DFT results

MACE-MPA-0+D3(BJ) (machine-learned potential) predicts that Ta3NaK2O9 (P-3m1) has a formation energy from the elements of -2.87 eV/atom.
vdW-DF3-opt2 predicts that GeCu (P63/mmc) (remark: doubtful: it includes the strain energy of another functional's geometry) has a formation energy from the elements of 0.06 eV/atom.
r2SCAN+D3(BJ)-ATM gives NbSrP2O8 (C2/m) a formation energy from the elements of -2.77 eV/atom.
r²SCAN gives Hg6S5Se (P3m1) a formation energy from the elements of -0.23 eV/atom.
MACE-MPA-0 (machine-learned potential) predicts that barium gallate (Ama2) has a formation energy from the elements of -2.37 eV/atom.
HSE06 predicts that FeAsF6 (R-3) (remark: not the ground state) has a formation energy from the elements of -2.29 eV/atom.
MS-PBEl gives TiGeO4 (I-4m2) a formation energy from the elements of -2.28 eV/atom.
MACE-MPA-0 (machine-learned potential) predicts that ordered Sc0.5Ga0.5N (C2/m) has a formation energy from the elements of -0.96 eV/atom.
PET-MAD-S 1.6 (machine-learned potential) gives Ga3InN2As2 (R3m) a formation energy from the elements of -0.03 eV/atom.
rev-vdW-DF2 gives Zn3SSeTe (Imm2) a formation energy from the elements of -0.62 eV/atom.
LDA gives Al2BiLaO6 (R3) a formation energy from the elements of -2.97 eV/atom.
r²SCAN gives GaCuRh2 (Fm-3m) a formation energy from the elements of -0.41 eV/atom.